First-principles data

Compound	Method	Remark	Electron barrier [eV]	Hole barrier [eV]
film of Ti5Si3 on CdSe (000-1)	r2SCAN with HSE06 band edges	this method failed a lab check: a barrier's change between two contacts on one III–V crystal; this method failed a lab check: a barrier's change between two nitrides or other such compounds on Si or Ge	0.585	0.830